First-principles data

Within r2SCAN+rVV10, a surface Zn atom (bonded to O and F, and to C of the adsorbate; 0.1 Å below the adsorbate-free surface's top heavy atom) beside reacted InMe3 (split into C2H6In (on F and O) and CH3 (on Zn)) on fluorinated wurtzite ZnO(10-10), with 11.9 F per nm² (coverage 0.75 per nm²) (remark: the surface is metastable, as it has a lower form; other products may be lower) is found to have a d(Zn–O) of 1.92 Å, a d(Zn–F) of 1.96 Å and a Zn(surface)-C(adsorbate) bond distance of 1.92 Å.